Computed values

| formula | system | method | remark | optical (-1 → 0) transition level above the o-Hf0.5Zr0.5O2 VBM [eV] | lattice relaxation energy following the vertical -1 → 0 transition [eV] | mass-weighted distortion ΔQ (0/-1) [amu^½ Å] |
|---|---|---|---|---|---|---|
| hydrogen interstitial near the interface between orthorhombic Hf0.5Zr0.5O2(100) and amorphous Al2O3 | 1.4 Å into the orthorhombic Hf0.5Zr0.5O2 from interface 1, bonded to 1 O + 1 Zr at charge +1, bonded to 2 Hf + 1 Zr at charge -2 | HSE06 | one site in one model; a metastable level; the H stays a proton, with its electrons on the stack's own atoms; this method missed its lab check; includes rebonding | 0.67 | 2.05 | 9.1 |